Calculated properties

When the (110) surface of Ag2InAlSe4 (I-4) (ending in Se over AgIn, from the bulk band edges) is calculated with r2SCAN+rVV10, the conduction band minimum below the vacuum level is 4.77 eV.
When NASICON-type AgTi₂(PO₄)₃ (101̄4) (O-terminated, with TiO beneath, from the bulk band edges) is calculated with HSE06 hybrid DFT, the conduction band minimum below the vacuum level is 3.99 eV.
When Mg₂Mn(PO₄)₂ (011) (P2₁/c, #14) (O-terminated, with Mg, O, P and O beneath, from the bulk band edges) is calculated with r2SCAN+U, the conduction band minimum below the vacuum level is 2.50 eV.
We ran HSE06 hybrid DFT on Ba₂ErCl₇ (010) (P2₁/c, #14) (Cl-terminated, with Er beneath, from the bulk band edges) (remark: 4f levels left out) and found that its conduction band minimum below the vacuum level is 2.11 eV.
We ran r2SCAN meta-GGA on the (100) surface of GdPtSb (F-43m) (ending in half a plane of Pt over GdSb, from the bulk band edges) and found that its conduction band minimum below the vacuum level is 3.51 eV.
We ran HSE06 hybrid DFT on ZnMn₂F₆ (001) (P4₂/mnm, #136) (MnF₂-terminated, with MnF₂ beneath, from the bulk band edges) and found that its conduction band minimum below the vacuum level is 1.85 eV.
We ran HSE06 hybrid DFT on Ga₂Si₂O₇ (100) (P2₁/c, #14) (O-terminated, with Ga, O and Si beneath, from the bulk band edges) and found that its conduction band minimum below the vacuum level is 4.10 eV.
When the (110) surface of ZnWO4 (P2/c) (ending in O over O, from the bulk band edges) is calculated with r2SCAN meta-GGA, the conduction band minimum below the vacuum level is 5.46 eV.